DFT results

cubic NiAl(110) on top of orthorhombic perovskite LaCrO3(100) by r2SCAN+rVV10 (remark: this method failed a lab check: work of separation) -> work of separation 1.66 J/m²
tetragonal SnO2(110) on top of B1 MgO(100) by r2SCAN+rVV10 -> work of separation 1.23 J/m², shortest distance across 1.96 Å, interface dipole 1.82 eV
P4/nmm SnO(001) on P21/m ZrS3(001) by r2SCAN+rVV10 -> work of separation 0.26 J/m², shortest distance across 3.77 Å, interface dipole -0.60 eV
Cr(110) on MoN(10−10) (δ-MoN structure) by r2SCAN+rVV10 (remark: this method failed its lab check) -> work of separation 3.83 J/m², work of adhesion (at most twice the metal's surface energy) 3.83 J/m², contact angle 77 degrees
hexagonal GaN(10-10) on top of rhombohedral B(01-12) by r2SCAN+rVV10 -> work of separation 2.85 J/m², shortest distance across 1.48 Å, interface dipole -0.75 eV
monoclinic TaTe2(20-1) on top of cubic Yb(111) by r2SCAN+rVV10 -> work of separation 1.90 J/m², shortest distance across 3.11 Å
W(110)/CoSi(110) stack by r2SCAN+rVV10 -> work of separation 4.37 J/m², work of adhesion (at most twice the metal's surface energy) 4.37 J/m², contact angle 83 degrees, spacing 1.79 Å
inverse perovskite Ti3InN(100) on top of cubic GaP(110) by r2SCAN+rVV10 (remark: this method failed a lab check: work of separation) -> work of separation 2.10 J/m²
Ia-3 Sc2O3(110) on Fd-3m Si(110) by r2SCAN+rVV10 -> work of separation 1.26 J/m², shortest distance across 1.70 Å, interface dipole -2.59 eV
C2/c LuNbO4(110) on Fm-3m CsH(100) by r2SCAN+rVV10 -> work of separation 0.94 J/m², shortest distance across 2.10 Å, interface dipole 1.40 eV
B2 NdCd(100) on top of hexagonal Co(10-10) by r2SCAN+rVV10 -> work of separation 3.38 J/m², shortest distance across 2.78 Å, contact potential -1.92 eV
P63/mmc Ti2AlC(0001) on P63/mmc La(0001) by r2SCAN+rVV10 -> work of separation 2.67 J/m², shortest distance across 2.99 Å, contact potential 1.40 eV
Fm-3m HfN(100) on Fm-3m TaN(100) by r2SCAN+rVV10 -> work of separation 3.57 J/m², shortest distance across 2.16 Å, contact potential -0.90 eV
hexagonal WN(10-10) on top of rhombohedral CuAlO2(01-12) by r2SCAN+rVV10 (remark: this method failed a lab check: work of separation) -> work of separation 2.01 J/m²
tetragonal LaCuOS(001) on top of trigonal Pr2O2Se(01-11) by r2SCAN+rVV10 -> work of separation 1.33 J/m², shortest distance across 1.97 Å, interface dipole 0.58 eV
Ag(001)/tetragonal zirconia-structured ZrO2(001) stack by r2SCAN+rVV10 (remark: this method failed a lab check: a work of adhesion's change between two substrates) -> work of separation 0.72 J/m², work of adhesion (at most twice the metal's surface energy) 0.72 J/m², contact angle 116 degrees; vs measured: Ag on ZrO2: work of adhesion = 0.43 J/m² (liquid metal)